First-principles data

crystal	symmetry	case	method	result
Y4Si3GeO14	Pm	-	DFT-PBEsol	softest optical mode frequency at q = 0 (negative if unstable) 103.4 cm-1; mean clamped-ion dielectric constant 3.421; directionally averaged long-wavelength refractive index 1.849
NiCo3Fe2	P4mm	-	EAM (force field)	softest optical mode frequency at q = 0 (negative if unstable) 104.5 cm-1
Al3Ti6C2N	Cm	(010) plane strained biaxially by +2.4%	DFT-PBEsol	softest optical mode frequency at q = 0 (negative if unstable) 152.5 cm-1
Ga4Sb3P	P-43m	-	DFT (LDA)	softest optical mode frequency at q = 0 (negative if unstable) 58.41 cm-1
barium orthogermanate (Ba2GeO4)	I4/mmm	+2% strain along the [001] axis, no transverse cell relaxation	MACE-MPA-0 (machine-learned potential)	softest optical mode frequency at q = 0 (negative if unstable) 91.42 cm-1
Sc2Li2Se3Te	C2	-	DFT (r2SCAN)	softest optical mode frequency at q = 0 (negative if unstable) 60.86 cm-1; mean clamped-ion dielectric constant 4.919; directionally averaged long-wavelength refractive index 2.218
Al5P2As3	I-4m2	-	DFT-PBEsol	softest optical mode frequency at q = 0 (negative if unstable) 74.46 cm-1; mean clamped-ion dielectric constant 9.008; κl,avg (300 K) 35.86 W/(m·K); lattice thermal conductivity perpendicular to the c axis at 300 K 42.27 W/(m·K); mean κ_lat of the monoisotopic crystal at T = 300 K 35.86 W/(m·K); directionally averaged long-wavelength refractive index 3.001
tetragonal AGS	-	-1.5% uniaxial deformation along [001]	hybrid DFT (HSE06)	softest optical mode frequency at q = 0 (negative if unstable) 39.66 cm-1
CdZn3Se4	R3m	+2.4% biaxial strain in the (11-20) plane	Stillinger-Weber (force field)	softest optical mode frequency at q = 0 (negative if unstable) 50.73 cm-1
Ti2Ta2GeSi	P4mm	at the lattice parameters of Zr2Ti2GeSi	DFT (r2SCAN)	softest optical mode frequency at q = 0 (negative if unstable) -33.11 cm-1
LaZrSbO6	P312	-	DFT (r2SCAN)	softest optical mode frequency at q = 0 (negative if unstable) 95.82 cm-1; mean clamped-ion dielectric constant 3.887; directionally averaged long-wavelength refractive index 1.972; optical birefringence (extraordinary minus ordinary) -0.137
1T-silicon ditelluride	P-3m1	+1% uniaxial deformation along [11-20]	BEEF-vdW	softest optical mode frequency at q = 0 (negative if unstable) 76.65 cm-1